DFT results

According to r2SCAN, a near-interface Ga dangling bond backed by three As, HfO2 on GaAs(110) (1.0 Å into the GaAs from interface 1, the upper (110) face of GaAs against HfO2, total charge 0, reaction: Ga• + H2 → Ga-H + H) (remark: one path at one site in one model; not checked against measurements) has a ΔE_rxn (separated reactants → separated products) of 1.52 eV.
According to LC-ωPBE, a Si dangling bond (backed by three Si, a centre of the Pb family) near the interface of Si(110) topped by SiO2 and then HfO2 (0.9 Å into the Si from interface 1, the upper (110) face of Si against SiO2, total charge 0, reaction: Si• + H2 → Si-H + H) (remark: one path at one site in one model; the same calculation in HSE06 missed its lab check) has a ΔE_rxn (separated reactants → separated products) of 1.40 eV.
According to r2SCAN, Si dangling bond (two Si and one O back bonds) near the interface of Hf0.5Zr0.5O2 on Si(001) with a SiO2 interlayer (0.6 Å into the Si from interface 1, the upper (001) face of Si against SiO2, total charge 0, reaction: Si• + H2 → Si-H + H) (remark: one path at one site in one model; the same calculation in HSE06 missed its lab check) has a ΔE_rxn (separated reactants → separated products) of 1.12 eV.
At the r2SCAN level, a C dangling bond (backed by three Si) near the interface of Al2O3 on 4H-SiC(0001) (0.9 Å into the 4H-SiC from interface 2, the C face, (000-1), of 4H-SiC against Al2O3, total charge 0, reaction: C• + H2 → C-H + H) (remark: one path at one site in one model; the same calculation in HSE06 missed its lab check) shows a ΔE_rxn (separated reactants → separated products) of 0.45 eV.
According to r2SCAN+rVV10, a dangling bond of C3≡Si• type near the SiO2 interface with both polar faces of 4H-SiC (model 3) (0.6 Å into the 4H-SiC from interface 1, the Si face, (0001), of 4H-SiC against SiO2, total charge 0, reaction: Si• + H2 → Si-H + H) (remark: one path at one site in one model; the same calculation in HSE06 missed its lab check) has a ΔE_rxn (separated reactants → separated products) of 0.74 eV.
At the RPBE level, an interfacial Si dangling bond (O₂Si back-bonds) at the Si(110)/SiO2 interface (1.4 Å into the amorphous SiO2 from interface 1, total charge 0, reaction: Si• + H2 → Si-H + H) (remark: one path at one site in one model; the same calculation in HSE06 missed its lab check) shows a ΔE_rxn (separated reactants → separated products) of 0.98 eV.
At the HISS level, Ge dangling bond with two Ge and one O back bonds near the Ge(001)/SiO2 interface (0.6 Å into the Ge from interface 1, total charge 0, reaction: Ge• + HCl → Ge-Cl + H) (remark: one path at one site in one model; an end point may not be fully relaxed; may include a change elsewhere in the stack; not checked against measurements) shows a ΔE_rxn (separated reactants → separated products) of 1.71 eV.
According to HSE06, a Si dangling bond (backed by three Si, a centre of the Pb family) near the interface of Si2N2O on a Si(001) substrate (0.8 Å into the Si from interface 1, total charge 0, reaction: Si• + H2 → Si-H + H) (remark: one path at one site in one model; an end point may not be fully relaxed; this method missed its lab check) has a ΔE_rxn (separated reactants → separated products) of 1.30 eV.